We ran PET-OMat-S (machine-learned potential) on CaNi3Sb2 (C2/m) and found that its enthalpy of formation is -0.37 eV atom⁻¹.
We ran OFR2 on Cd2HgZn3S6 (Pm) (remark: doubtful: it includes the strain energy of another functional's geometry) and found that its enthalpy of formation is -0.70 eV atom⁻¹.
When Sc4C3 (I-43d) is calculated with HSE, the enthalpy of formation is -0.65 eV atom⁻¹.
We ran GGA-PBEsol on SrCu2Sn (R-3m) and found that its enthalpy of formation is -0.26 eV atom⁻¹.
We ran r²SCAN+D3(BJ) on X1-LSO and found that its enthalpy of formation is -3.65 eV atom⁻¹.
When BaSr2Zn3O6 (C2) is calculated with GGA-PBEsol, the enthalpy of formation is -2.12 eV atom⁻¹.
We ran HSE on AgCuSn (I4/mmm) (remark: doubtful: it includes the strain energy of another functional's geometry) and found that its enthalpy of formation is 0.05 eV atom⁻¹.
When CrRu3 (P63/mmc) is calculated with SevenNet-l3i5 (machine-learned potential), the enthalpy of formation is 0.01 eV atom⁻¹.
When ScZr2Ni2 (P4/mbm) is calculated with HSE (remark: doubtful: it includes the strain energy of another functional's geometry), the enthalpy of formation is -0.33 eV atom⁻¹.
When Ta5Fe (P4/mmm) is calculated with HSE (remark: doubtful: it includes the strain energy of another functional's geometry), the enthalpy of formation is 0.03 eV atom⁻¹.
We ran optPBE-vdW on Ta2MoN3 (Pmc2_1) (remark: doubtful: it includes the strain energy of another functional's geometry) and found that its enthalpy of formation is -0.90 eV atom⁻¹.
When MoPt2S5Te (Cm) is calculated with MS-B86bl (remark: doubtful: it includes the strain energy of another functional's geometry), the enthalpy of formation is -0.21 eV atom⁻¹.
We ran GGA-PBEsol on BaSrRu2Ir2O12 (C2) and found that its enthalpy of formation is -1.45 eV atom⁻¹.
When Fe3RuCo2Ni2 (Fmm2) is calculated with GGA-PBEsol, the enthalpy of formation is 0.05 eV atom⁻¹.
When LaTlI (P-3m1) is calculated with SevenNet-0+D3(BJ) (machine-learned potential), the enthalpy of formation is -1.06 eV atom⁻¹.
When Ca2ZnNAs (P2_1/m) is calculated with WC (remark: doubtful: it includes the strain energy of another functional's geometry), the enthalpy of formation is -1.05 eV atom⁻¹.
When a sheet of PtTeSe4 (P-1) (1 layer) is calculated with LDA (remark: doubtful: it includes the strain energy of another functional's geometry), the enthalpy of formation is -0.03 eV atom⁻¹.
We ran BEEF-vdW on ZrIrNiAl (F-43m) (remark: doubtful: it includes the strain energy of another functional's geometry) and found that its enthalpy of formation is -0.76 eV atom⁻¹.
We ran TM on Rb2Cu2HfTe4 (C2/m) (remark: doubtful: it includes the strain energy of another functional's geometry) and found that its enthalpy of formation is -0.71 eV atom⁻¹.
When Ti3Ta2NbGe4 (Amm2) is calculated with LDA (remark: doubtful: it includes the strain energy of another functional's geometry), the enthalpy of formation is -0.62 eV atom⁻¹.
We ran GGA-PBEsol on Ti2N2O (Cmc2_1) and found that its enthalpy of formation is -1.87 eV atom⁻¹.
When TiNbGe (P4/nmm) is calculated with PET-OMat-S (machine-learned potential), the enthalpy of formation is -0.51 eV atom⁻¹.
We ran LDA on Sn2HgO2Cl2 (C2/m) (remark: doubtful: it includes the strain energy of another functional's geometry) and found that its enthalpy of formation is -1.15 eV atom⁻¹.
When La4PSe2S (I4/mmm) is calculated with vdW-DF3-opt1, the enthalpy of formation is -2.04 eV atom⁻¹.
When InAl3P3Sb (Pm) is calculated with r²SCAN, the enthalpy of formation is -0.47 eV atom⁻¹.
When Zr2ZnC (Cmcm) is calculated with BEEF-vdW (remark: doubtful: it includes the strain energy of another functional's geometry), the enthalpy of formation is -0.63 eV atom⁻¹.
We ran PET-OMAD-S (machine-learned potential) on Pd13Te3 (Fd-3m) and found that its enthalpy of formation is -0.20 eV atom⁻¹.
When TiCrC (R3m) is calculated with MACE-MPA-0 (machine-learned potential), the enthalpy of formation is -0.36 eV atom⁻¹.
We ran MACE-MPA-0 (machine-learned potential) on La4Bi3Te (I4/mmm) and found that its enthalpy of formation is -1.24 eV atom⁻¹.
When HfZrTi2Nb4Ge4 (Amm2) is calculated with MACE-MPA-0 (machine-learned potential), the enthalpy of formation is -0.59 eV atom⁻¹.
When Al4Si (I4/m) is calculated with r²SCAN, the enthalpy of formation is 0.11 eV atom⁻¹.
We ran rev-vdW-DF2 on K2PdZnCdCl8 (Cm) (remark: doubtful: it includes the strain energy of another functional's geometry) and found that its enthalpy of formation is -1.38 eV atom⁻¹.